Calculated properties

When YZnPb [F-43m] (on the lattice of YAuPb) is calculated with DFT-LDA, the mean density of states in a window of roughly ±0.2 eV centred on E_F is 0.616 states/eV per atom and the avg. Fermi velocity v_F is 5.556 10⁵ m/s.
When LaC2 (lanthanum carbide) [I4/mmm] (on the lattice of CaC2) is calculated with r2SCAN meta-GGA, the mean density of states in a window of roughly ±0.2 eV centred on E_F is 0.294 states/eV per atom and the avg. Fermi velocity v_F is 8.053 10⁵ m/s.
When AgCuRu [P3m1] is calculated with DFT-LDA, the mean density of states in a window of roughly ±0.2 eV centred on E_F is 0.910 states/eV per atom, the avg. Fermi velocity v_F is 4.093 10⁵ m/s, the isotropically averaged Drude plasma energy is 6.435 eV, the Drude ħω_p (ab-plane component) is 7.024 eV, the free-carrier plasma energy in the c direction is 5.055 eV and the mean ρ_0 × λ over crystal directions is 6.598 10⁻¹⁶ Ω m².
We ran PW91 on IrRhCu6 [P-6m2] and found that its mean density of states in a window of roughly ±0.2 eV centred on E_F is 0.891 states/eV per atom.
When IrCuAl2 [P-6m2] (on the lattice of AgCuAl2) is calculated with r2SCAN meta-GGA, the mean density of states in a window of roughly ±0.2 eV centred on E_F is 0.524 states/eV per atom.
When CaSi2Ge2 [P-3m1] is calculated with revPBE+D3(BJ), the mean density of states in a window of roughly ±0.2 eV centred on E_F is 0.267 states/eV per atom.
We ran revPBE on L12 scandium trialuminide (-4.5% biaxial strain in the (110) plane, other dimensions held) and found that its mean density of states in a window of roughly ±0.2 eV centred on E_F is 0.311 states/eV per atom, its avg. Fermi velocity v_F is 7.231 10⁵ m/s, its strain-induced change in total energy is 52.63 meV atom⁻¹ and its average of the two in-plane principal stresses (tension taken as positive) is -12.01 GPa.
We ran WC on SrSn2P2 [P-3m1] and found that its mean density of states in a window of roughly ±0.2 eV centred on E_F is 0.478 states/eV per atom.
We ran DFT-LDA on B2 RuGa [Pm-3m] and found that its mean density of states in a window of roughly ±0.2 eV centred on E_F is 0.869 states/eV per atom, its avg. Fermi velocity v_F is 4.907 10⁵ m/s, its isotropically averaged Drude plasma energy is 7.681 eV and its mean ρ_0 × λ over crystal directions is 5.609 10⁻¹⁶ Ω m².
When face-centered cubic elemental potassium is calculated with WC, the mean density of states in a window of roughly ±0.2 eV centred on E_F is 0.761 states/eV per atom and the avg. Fermi velocity v_F is 8.116 10⁵ m/s.
We ran revPBE on PbGaGeH [P3m1] and found that its mean density of states in a window of roughly ±0.2 eV centred on E_F is 0.210 states/eV per atom and its avg. Fermi velocity v_F is 5.690 10⁵ m/s.
When TaVMoC2 [R3m] is calculated with DFT-LDA, the mean density of states in a window of roughly ±0.2 eV centred on E_F is 0.626 states/eV per atom.
We ran r2SCAN meta-GGA on AlB2-type yttrium diboride [P6/mmm] and found that its mean density of states in a window of roughly ±0.2 eV centred on E_F is 0.286 states/eV per atom, its avg. Fermi velocity v_F is 6.517 10⁵ m/s, its isotropically averaged Drude plasma energy is 5.206 eV, its Drude ħω_p (ab-plane component) is 5.407 eV, its free-carrier plasma energy in the c direction is 4.777 eV and its mean ρ_0 × λ over crystal directions is 12.22 10⁻¹⁶ Ω m².
We ran PW91 on LiGa2 [Fm-3m] and found that its mean density of states in a window of roughly ±0.2 eV centred on E_F is 0.399 states/eV per atom and its avg. Fermi velocity v_F is 11.56 10⁵ m/s.
When C54 TiSi2 [Fddd] is calculated with DFT (PBE), the mean density of states in a window of roughly ±0.2 eV centred on E_F is 0.374 states/eV per atom.
When PtCuAl3 [P3m1] is calculated with DFT (PBEsol), the mean density of states in a window of roughly ±0.2 eV centred on E_F is 0.201 states/eV per atom, the isotropically averaged Drude plasma energy is 5.378 eV, the Drude ħω_p (ab-plane component) is 5.630 eV, the free-carrier plasma energy in the c direction is 4.837 eV, the mean ρ_0 × λ over crystal directions is 16.11 10⁻¹⁶ Ω m² and the basal-plane ρλ is 14.86 10⁻¹⁶ Ω m².
When Zn3Ga2 [R-3m] is calculated with DFT (PBEsol), the mean density of states in a window of roughly ±0.2 eV centred on E_F is 0.355 states/eV per atom, the c11 is 99.37 GPa, the c12 is 62.27 GPa, the c13 is 50.16 GPa, the c33 is 70.25 GPa and the c44 is 8.06 GPa.
When WHfC2 [P-6m2] is calculated with DFT (PBEsol), the mean density of states in a window of roughly ±0.2 eV centred on E_F is 0.619 states/eV per atom, the avg. Fermi velocity v_F is 3.292 10⁵ m/s, the isotropically averaged Drude plasma energy is 4.345 eV, the Drude ħω_p (ab-plane component) is 4.823 eV, the free-carrier plasma energy in the c direction is 3.182 eV and the mean ρ_0 × λ over crystal directions is 10.20 10⁻¹⁶ Ω m².
When rock-salt scandium(III) nitride [Fm-3m] (+2.4% uniaxial strain along [110]) is calculated with PW91, the mean density of states in a window of roughly ±0.2 eV centred on E_F is 0.020 states/eV per atom, the strain-induced change in total energy is 7.191 meV atom⁻¹ and the stress along the uniaxial loading direction (positive for tension) is 8.488 GPa.
When CuAl2-type AgIn2 is calculated with r2SCAN meta-GGA, the mean density of states in a window of roughly ±0.2 eV centred on E_F is 0.387 states/eV per atom.
When B2 RhIn is calculated with DFT-LDA, the mean density of states in a window of roughly ±0.2 eV centred on E_F is 0.559 states/eV per atom and the avg. Fermi velocity v_F is 4.077 10⁵ m/s.
We ran DFT (PBEsol) on hcp osmium and found that its mean density of states in a window of roughly ±0.2 eV centred on E_F is 0.588 states/eV per atom, its avg. Fermi velocity v_F is 8.015 10⁵ m/s, its isotropically averaged Drude plasma energy is 8.589 eV, its Drude ħω_p (ab-plane component) is 8.087 eV, its free-carrier plasma energy in the c direction is 9.514 eV and its mean ρ_0 × λ over crystal directions is 5.489 10⁻¹⁶ Ω m².
We ran rSCAN on ordered InP0.5Sb0.5 [P3m1] and found that its mean density of states in a window of roughly ±0.2 eV centred on E_F is 0.029 states/eV per atom.
We ran DFT (PBEsol) on D022 vanadium trialuminide [I4/mmm] (+3% biaxial strain in the (001) plane, other dimensions held) (remark: doubtful) and found that its mean density of states in a window of roughly ±0.2 eV centred on E_F is 0.233 states/eV per atom.
When ordered Ta0.5Nb0.5C [P-4m2] is calculated with DFT (PBEsol), the mean density of states in a window of roughly ±0.2 eV centred on E_F is 0.420 states/eV per atom, the avg. Fermi velocity v_F is 6.055 10⁵ m/s, the modulus of rigidity (Hill average) is 75.30 GPa, the VRH Young's modulus is 203.5 GPa, the c11 is 333.5 GPa and the c12 is 168.9 GPa.
We ran r2SCAN meta-GGA on MoGeSi [P4/nmm] and found that its mean density of states in a window of roughly ±0.2 eV centred on E_F is 0.088 states/eV per atom, its modulus of rigidity (Hill average) is 169.1 GPa, its VRH Young's modulus is 392.8 GPa, its c11 is 373.0 GPa, its c12 is 110.6 GPa and its c13 is 86.68 GPa.
When PtAg3 [Pmmm] is calculated with DFT (PBEsol), the mean density of states in a window of roughly ±0.2 eV centred on E_F is 0.346 states/eV per atom, the avg. Fermi velocity v_F is 7.780 10⁵ m/s, the modulus of rigidity (Hill average) is 44.47 GPa, the VRH Young's modulus is 121.6 GPa, the isotropically averaged Drude plasma energy is 6.435 eV and the mean ρ_0 × λ over crystal directions is 10.85 10⁻¹⁶ Ω m².
When L12 TiPd3 [Pm-3m] (-0.8% uniaxial strain along [001]) is calculated with DFT-LDA (remark: doubtful), the mean density of states in a window of roughly ±0.2 eV centred on E_F is 0.313 states/eV per atom.
We ran r2SCAN meta-GGA on Ti3CdC [Pm-3m] and found that its mean density of states in a window of roughly ±0.2 eV centred on E_F is 0.659 states/eV per atom, its modulus of rigidity (Hill average) is 109.7 GPa, its VRH Young's modulus is 266.4 GPa, its c11 is 328.8 GPa, its c12 is 68.58 GPa and its c44 is 97.88 GPa.
When delta-titanium(II) hydride [Fm-3m] (at 6 GPa) is calculated with DFT (PBEsol), the mean density of states in a window of roughly ±0.2 eV centred on E_F is 0.543 states/eV per atom, the avg. Fermi velocity v_F is 1.992 10⁵ m/s, the c11 is 143.2 GPa, the c12 is 190.2 GPa and the c44 is -18.24 GPa.
When MoP (molybdenum monophosphide) [P-6m2] is calculated with DFT (PBEsol), the mean density of states in a window of roughly ±0.2 eV centred on E_F is 0.384 states/eV per atom, the avg. Fermi velocity v_F is 6.292 10⁵ m/s, the isotropically averaged Drude plasma energy is 5.549 eV, the Drude ħω_p (ab-plane component) is 5.259 eV, the free-carrier plasma energy in the c direction is 6.089 eV and the mean ρ_0 × λ over crystal directions is 11.04 10⁻¹⁶ Ω m².
When MoSiAs [P4/nmm] (on the lattice of TaSiAs) is calculated with DFT (PBEsol), the mean density of states in a window of roughly ±0.2 eV centred on E_F is 0.608 states/eV per atom.